When Cs2KRhF6 (space group #225) is calculated with DFT (PBEsol), the average electron effective mass is 2.08 m₀.
When CsRbK2Sr4Bi4 (space group #107) (under biaxial strain of +0.8% in the (001) plane) is calculated with DFT (r2SCAN), the average electron effective mass is 0.19 m₀.
When C10H8BrN3O2 (space group #11) (under biaxial strain of +2% in the (001) plane) is calculated with rVV10 (remark: doubtful), the average electron effective mass is 8.45 m₀.
We ran r2SCAN+D3(BJ) on C12H16CdN2O8 (space group #12) and found that its average electron effective mass is 2.25 m₀.
When Al5GaN5As (space group #1) (under biaxial strain of +2.4% in the (001) plane) is calculated with DFT (r2SCAN), the average electron effective mass is 0.25 m₀.
When Zr3GeO8 (space group #121) is calculated with DFT (r2SCAN), the average electron effective mass is 1.32 m₀.
When C6H12N2PdS4 (space group #2) is calculated with r2SCAN+rVV10 (remark: doubtful), the average electron effective mass is 5.77 m₀.
We ran optB86b-vdW on Pb4AtI7 (space group #8) and found that its average electron effective mass is 0.31 m₀.
We ran rVV10 on C7H5BrO2 (space group #4) and found that its average electron effective mass is 4.08 m₀.
When Au2AlInS4 (space group #17) is calculated with MGGAC, the average electron effective mass is 0.29 m₀.
We ran DFT (LDA) on SbSe2 (space group #12) (biaxially strained by +2% in the (001) plane, cell otherwise fixed) (remark: doubtful) and found that its average electron effective mass is 0.20 m₀.
When Al4TeSeS2 (space group #1) is calculated with r2SCAN+D3(BJ), the average electron effective mass is 0.50 m₀.
When urea (CH4N2O) is calculated with DFT (LDA), the average electron effective mass is 0.79 m₀.
We ran DFT (PBEsol) on SrB2S4 (space group #148) (biaxially strained by +3% in the (0001) plane, cell otherwise fixed) (remark: doubtful) and found that its average electron effective mass is 1.31 m₀.
We ran rev-vdW-DF2 on S (space group #15) (shear strain of +4.5% between the [010] and [001] directions) and found that its average electron effective mass is 0.40 m₀.
We ran mBEEF on TiSnPtS6 (space group #8) (remark: doubtful) and found that its average electron effective mass is 0.82 m₀.
We ran GLLB-SC on C24H22N2O4 (space group #2) and found that its average electron effective mass is 2.31 m₀.
We ran r2SCAN+rVV10+SOC on BaAl2Ga2O7 (space group P63/m) (at 3 GPa) and found that its average electron effective mass is 0.39 m₀.
We ran rev-vdW-DF2 on GaAlSe2 (space group #187) and found that its average electron effective mass is 0.55 m₀.
When ZnAl2SnN4 (space group #6) is calculated with DFT (LDA), the average electron effective mass is 0.21 m₀.
We ran TASK on LiSr2AuO4 (space group #123) (biaxially strained by +2% in the (001) plane, cell otherwise fixed) and found that its average electron effective mass is 1.43 m₀.
We ran vdW-DF2 on KCuH3 (space group #139) (remark: doubtful) and found that its average electron effective mass is 0.37 m₀.
We ran hybrid DFT (HSE06) on dolomite-type MgCdC2O6 (uniaxial [11-20] strain of -4.5%, laterally clamped) and found that its average electron effective mass is 0.92 m₀.
We ran GLLB-SC on Pb4H6Cl10Si4 (space group #2) (uniaxial [100] strain of -3.6%, laterally clamped) and found that its average electron effective mass is 1.07 m₀.